amorphous indium-zinc oxide (1:1 In:Zn), O atom (neighbours Zn at 1.98 Å (which has 4 O), In at 2.14 Å (5 O), In at 2.15 Å (5 O), In at 2.22 Å (5 O); 2.43 Å from the defect) at an O vacancy holding one H (charge +1; as H on metal; the missing O was bonded to 4 In; nearest metals In at 2.1 Å, In at 2.1 Å, In at 2.4 Å, In at 2.5 Å and In at 3.6 Å) by r2SCAN (remark: such values missed their lab check; a learned potential made the glass) => quadrupole coupling C_Q of ¹⁷O 1.75 MHz, field-gradient asymmetry η 0.74
atomic H adsorbed on Si(100)-(2×1), with one Cl on each dimer atom, coverage 0.85 per nm² by r2SCAN+rVV10 (remark: a bond of the surface opens) => shortest bond from adsorbate H to surface Si 1.49 Å
an isolated pair of neutral Zn and Ge atoms, lowest electronic state found, the interaction energy over the bare nuclei's repulsion by scalar-relativistic r2SCAN (remark: not checked against measurements) => screening function (1.2 Å apart) 0.00336, screening function (1.3 Å apart) 0.00230, screening function (1.4 Å apart) 0.00156, screening function (1.5 Å apart) 0.00103, screening function (1.6 Å apart) 0.000658, screening function (1.8 Å apart) 0.000194
the aqueous cleavage of the Si-O bond of SiF3-OPO(OH)2 (a cluster model of phosphosilicate glass) by OH⁻, 3 further explicit waters, etchant at 1 mol/L, associative path by ωB97M-V/C-PCM//B3LYP-D4 (remark: this method missed its lab check) => Gibbs energy of the reactant complex relative to the separated reactants (25 °C) -95.7 kJ/mol, Gibbs energy of the first transition state relative to the separated reactants (Si-O forms and H transfer, 25 °C) -87.2 kJ/mol, Gibbs energy of the intermediate relative to the separated reactants (adduct, 25 °C) -138.6 kJ/mol, Gibbs energy of the second transition state relative to the separated reactants (Si-O breaks, 25 °C) -110.5 kJ/mol, Gibbs energy of the product complex relative to the separated reactants (25 °C) -136.5 kJ/mol
bare Cu(111) versus amorphous HfO2 with 6.7 OH per nm², initial uptake of bis(cyclopentadienyl)dimethylhafnium after the inhibitor (dimethylamino)trimethylsilane (100 Pa; a layer with a one-molecule gap in each cell wherever it stays), precursor at 10 Pa by transition-state theory on rev-vdW-DF2//r2SCAN+rVV10 (no better than guessing on published processes) (remark: this method missed its lab check on sticking probabilities; first steps on ideal surfaces, not a film's selectivity; one patch of a glass that a learned potential made; the limits are for a further step that takes 1 s or no time; this approach missed its lab check on selectivity; uptake on Cu(111) may be too high; uptake on HfO2 is rough) => lower limit of log10 of the uptake rate on Cu(111) over that on HfO2 (150 °C) -2.6, lower limit of log10 of the uptake rate on Cu(111) over that on HfO2 (250 °C) -2.2, upper limit of log10 of the uptake rate on Cu(111) over that on HfO2 (150 °C) 3.0, upper limit of log10 of the uptake rate on Cu(111) over that on HfO2 (250 °C) 2.6
Be-doped rock-salt MgO (4 Be replacing Mg in 16 formula units), single SQS, (111) film under +2% biaxial strain, space group P1 by HSE06 on r2SCAN+rVV10 geometries (remark: not checked against measurements; for one orientation of the dopants) => calculated band gap 6.18 eV
tetragonal (P42/nmc) ZrO2 with La on 12.5% of the cation sites and compensating vacancies on 3.12% of the O sites, with the dopants filling adjacent cation planes in turn, normal to the polar phase's a axis, fully relaxed Zr28La4O62 supercell by r2SCAN+rVV10 (remark: this method missed its lab check; the tetragonal cell is distorted, and is tetragonal only on average; the cell is held, and may deform if free; functionals disagree widely) => mean static permittivity (at fixed strain) 49.7, lowest principal static permittivity (at fixed strain) 28.5, middle principal static permittivity (at fixed strain) 36.0, highest principal static permittivity (at fixed strain) 84.5
electron-impact ion-pair formation of Co⁺ and Cl⁻ from gas-phase CoCl by PBE0-D3(BJ)//ωB97X-D3(BJ) (remark: not checked against measurements; the double hybrid and the other functionals disagree) => thermochemical threshold energy at 0 K 7.98 eV
Ir(111), with a quarter layer of O in fcc hollows (2×2), Cl atom (in Cl4Ta; bonded to Ta) of reacted TaCl5 (split into Cl4Ta (on Ir and O) and Cl (on Ir)), coverage 0.98 per nm² by PBEsol ΔSCF on r2SCAN+rVV10 geometries (remark: its lab check passed, but had no case like this; other products may be lower) => core-level Cl 2p3/2 binding energy (from the Fermi level, calibrated to one measured line) 198.04 eV
aqueous-phase silicon–oxygen bond cleavage by OH⁻ in hydrogen silsesquioxane modeled as the SiH2(OH)–OSiH3 cluster, 3 additional explicit water molecules, 1 M etchant, associative mechanism by ωB97M-V/C-PCM//B3LYP-D4 (remark: this method missed its lab check) => Gibbs energy barrier at 25 °C (largest rise from the reactants or any minimum reached first) 39.6 kJ/mol, log10 of the Eyring rate per bond in s⁻¹ (25 °C, 1 mol/L of etchant) 5.9
a bilayer of α-In2Se3 (fourfold side up) on α-In2Se3 (fourfold side down) in AbBcA BaCcB stacking, sites lettered from the bottom, anions in capitals by optB86b-vdW (remark: not checked against measurements; a layer's own planes slip at some shifts, so it may keep its form only by symmetry; sensitive to the choice of valence shells) => interlayer spacing between the facing atomic planes 2.931 Å
wurtzite AlN with Sc on 33.3% of the cation sites, (0001) film at +1% biaxial strain, one quasi-random Al32Sc16N48 cell, uniform polarization reversal through the layered hexagonal structure by PBEsol (remark: not checked against measurements) => switching barrier 126.6 meV per formula unit, energy of the reversed state relative to the start, with the dopants left in place 1.3 meV per formula unit
unsupported (101) slab of rutile TiO2 (space group P42/mnm) containing 6 cation layers, 1 adsorbed NH3 per face in a 2×1 cell (50 Å²) by r2SCAN+rVV10 (remark: not checked against measurements) => mean bond length in cation layer 1 (counted from the surface, mean of both faces) 1.891 Å, mean bond length in cation layer 2 (counted from the surface, mean of both faces) 1.942 Å, mean bond length in cation layer 3 (counted from the surface, mean of both faces) 1.950 Å
gaseous SbO2Cl⁻, doublet, anion of: chlorodioxoantimony by ωB97X-D3(BJ) => harmonic wavenumber (mode 1 of 6 in ascending order) 157 cm-1, harmonic wavenumber (mode 2 of 6 in ascending order) 182 cm-1, harmonic wavenumber (mode 3 of 6 in ascending order) 230 cm-1, harmonic wavenumber (mode 4 of 6 in ascending order) 294 cm-1, harmonic wavenumber (mode 5 of 6 in ascending order) 727 cm-1, harmonic wavenumber (mode 6 of 6 in ascending order) 768 cm-1
the gas-phase dissociative electron attachment e⁻ + C2F5I → CF2ICF2⁻ (as loosely held pieces) + F, parent molecule: pentafluoroiodoethane by CCSD(T)//ωB97X-D3(BJ) (remark: not checked against measurements) => thermochemical threshold energy at 0 K 2.11 eV
Pd at the Σ3 (111)[1-10] symmetric tilt grain boundary in fcc Cu, one solute atom per 0.66 nm² by PBEsol (remark: the same calculation in r2SCAN missed its lab check) => segregation energy from a substitutional site in bulk Cu (negative if bound) (most stable site) 0.02 eV
the gas-phase dissociation 2-C5F8⁻ → CF3CCCF2CF2 + F⁻, parent molecule: octafluoro-2-pentyne by ωB97M-V//ωB97X-D3(BJ) (remark: not checked against measurements) => dissociation energy at 0 K 3.06 eV
ZB GaAs, vanadium replacing Ga, charge state 0, 2 unpaired spins, defect concentration 1e20 cm⁻³ by r2SCAN + T-matrix and Boltzmann transport (remark: this method missed its lab check; leaves out scattering by the defect's spin or reorientation) => mean phonon-defect scattering rate (0.5 THz) 0.021 ns⁻¹, mean phonon-defect scattering rate (1 THz) 0.42 ns⁻¹, mean phonon-defect scattering rate (1.5 THz) 3.2 ns⁻¹, mean phonon-defect scattering rate (2 THz) 17 ns⁻¹, mean phonon-defect scattering rate (3 THz) 17 ns⁻¹, mean phonon-defect scattering rate (4 THz) 2.2 ns⁻¹
rock-salt AlN with 6.25% Zr substitution and 2.08% compensating cation vacancies (both per cation site), zero stress, one Al44Zr3N48 special quasirandom structure (SQS) by LDA (remark: the same calculation in r2SCAN+rVV10 missed its lab check) => energy relative to the wurtzite phase 143.4 meV per formula unit
aqueous ionization of [Cu(C2H7NO)(H2O)2]⁺ to [Cu(C2H7NO)(OH)] and H⁺ accompanied by H2O loss, ligand, in any protonation state: ethanolamine by LC-ωPBE-D3(BJ)/SMD//B3LYP-D4 with no outer waters and a literature proton hydration energy (remark: the same calculation in ωB97M-V/SMD missed its lab check; the method's mean absolute error on like measurements is 4.1 log units) => pKa at 25 °C 7.3
MoS2 monolayer with Cl on 1.4 S sites per nm², reaction S(surface) + HCl(g) + 1/2 H2(g) → Cl(surface) + H2S(g), A = 1.40 nm² per surface cell by rev-vdW-DF2//r2SCAN+rVV10 (remark: not checked against measurements) => mean reaction energy (from zero up to this coverage) 1.82 eV
Dy:ZrO2 in the antipolar Pbca phase, 12.5 cation% Dy, with compensating V_O on 3.12% of O sites, zero stress, one Zr28Dy4O62 special quasirandom structure (SQS) by r2SCAN+rVV10 (remark: not checked against measurements) => shortest edge of the pseudocubic cell 5.084 Å, middle edge of the pseudocubic cell 5.147 Å, longest edge of the pseudocubic cell 5.276 Å
vitreous Si2N2O, reaction Si-N + HBr → Si-Br + H-N of one molecule with one Si-N bond, for one 1.73 Å bond between the attacked Si (bound to 1 O, 3 N) and the leaving N (bound to 3 Si, at 93° and 156° to the bond), selected for a low-energy transition state by PBE0-D3(BJ) on r2SCAN+rVV10 geometries (remark: not checked against measurements; a learned potential made the glass) => energy of the molecule beside the bond before it reacts (relative to the free gas and the empty glass) 0.44 eV
Ge(O)H⁺(g) dissociating from its rearranged geometry to GeH(g) and O⁺(g) by ωB97M-V//ωB97X-D3(BJ) (remark: not checked against measurements) => dissociation energy at 0 K 12.80 eV